Task: estimate the r2SCAN+rVV10 result for Mn-site Cu (Cu(Mn)) in MgMnC2O6 [#148] (1 in 4) (remark: doubtful: the run may have ended in a false, metastable or unconverged electronic or spin state).
Answer: ΔE_sub 3.40 eV